First-principles data

crystal, space group, theory, result
ZnLa5Te4, "I4/m, tetragonal", r2SCAN+rVV10, Re(ε) at 633 nm -0.77; imaginary permittivity ε″ at 633 nm 5.4
AlF3, "P4/nmm, tetragonal", r2SCAN, number of 3p electrons per aluminum atom in filled states 0.5; mean energy of the filled aluminum 3p states measured from the valence band edge -3.77 eV; number of 2p electrons per fluorine atom in filled states 5.7; mean energy of the filled fluorine 2p states measured from the valence band edge -2.19 eV
Sb4S3, R-3m, r2SCAN+rVV10, N(EF) 0.086 per eV per atom
2H-WTe2, "P63/mmc, hexagonal", r2SCAN+rVV10, electron effective mass in the ab plane 0.45 m_0; electron effective mass along c 0.49 m_0
TlCsGeSe2S, "P-1, triclinic", r2SCAN+rVV10, ΔEf -0.79 eV atom⁻¹
Ir5La8Ba, "C2/m, monoclinic", r2SCAN, plasma energy ħω_p 1.85 eV; Fermi-surface rms average of vF 2.46 ×10⁵ m/s; product of resistivity and mean free path 38.1 ×10⁻¹⁶ Ω m²; plasma frequency along the direction where it is lowest 1.61 eV; largest principal plasma frequency 2.07 eV; electrical resistivity times electron mean free path (ρ·λ) for transport along the best axis 31.6 ×10⁻¹⁶ Ω m²
In5IrY, "P4/mmm, tetragonal", r2SCAN, plasma energy ħω_p 4.69 eV; Fermi-surface rms average of vF 7.79 ×10⁵ m/s; product of resistivity and mean free path 19.1 ×10⁻¹⁶ Ω m²; plasma frequency along the direction where it is lowest 3.80 eV; largest principal plasma frequency 5.07 eV; electrical resistivity times electron mean free path (ρ·λ) for transport along the best axis 16.6 ×10⁻¹⁶ Ω m²
Bi6Rh7La4, "Im-3m, cubic", r2SCAN, mean Bader effective charge QB of La 1.52 e; mean Bader effective charge QB of Rh -0.67 e; mean Bader effective charge QB of Bi -0.23 e
CdLi6I8, "Fm-3m, cubic", HSE06, calculated band gap Eg 3.25 eV
InLa4, "P21/c, monoclinic", r2SCAN, nearest-neighbour La–La distance 3.30 Å; distance between the nearest lanthanum and indium atoms 3.35 Å
AlCa3Na3Sb4, "P63mc, hexagonal", r2SCAN+rVV10, shear modulus G 18.0 GPa; modulus of elasticity in tension 45.9 GPa; Poisson's ratio 0.27; calculated density 3.58 g/cm^3; B 33.4 GPa; A^U 0.05
TaPtCuO6, "P42nm, tetragonal", r2SCAN, V/N 10.8 Å3/atom